First-principles data

optB88-vdW//rev-vdW-DF2 gives the dissociation of adsorbed MoI into adsorbed Mo and I on Mo(110) with 14.3 preadsorbed Si atoms per nm² (in-plane cell area 1.12 nm²) (remark: the same calculation in rev-vdW-DF2 missed its lab check on clean surfaces' barriers; the surface itself rearranges; the layer rearranges into a higher form than its reference, and a lower one may exist; the top lies below the separated reactants or products) an E<sub>a</sub>,rev (from separately adsorbed products) of -0.09 eV and an E<sub>TS</sub>(covered) − E<sub>TS</sub>(clean), both relative to the gas phase of 0.15 eV.
rev-vdW-DF2 predicts that the Ru(PF<sub>3</sub>)(a) → Ru(a) + PF<sub>3</sub>(a) step on the Ru(0001) slab with a pre-existing O adlayer of 9.8 atoms per nm² (in-plane cell area 1.02 nm²) (remark: this method missed its lab check on clean surfaces' barriers; the layer rearranges into a higher form than its reference, and a lower one may exist; the barrier may be too high, as the path starts above the reactants' lowest state; the saddle has no imaginary mode on a rigid slab) has an E<sub>a</sub>,rev (from separately adsorbed products) of 1.13 eV.